First-principles data

rev-vdW-DF2 predicts that SiBr2 on Si-terminated HfSi(210) (b < c < a setting) (remark: some starts fell apart, so it may be short-lived) has a shortest interfacial Br–Hf bond, adsorbate Br to surface Hf of 2.77 angstrom, a shortest interfacial Si–Hf bond, adsorbate Si to surface Hf of 2.59 angstrom and a longest intra-adsorbate Br-Si bond length of 2.48 angstrom.